Calculated properties

Zn4AgRh3 (#229) was studied in r2SCAN meta-GGA, where its volume equals 14 Å3/atom.

Within DFT (PBE), PbAgF8 (#12) is found to have a volume of 17 Å3/atom.